Calculated properties

Calculations on orthorhombic FrPtH<sub>2</sub> in Cmcm with PET-MAD-S 1.6 (machine-learned potential) yield a highest zone-centre vibration of the computed cell of 1625 cm⁻¹.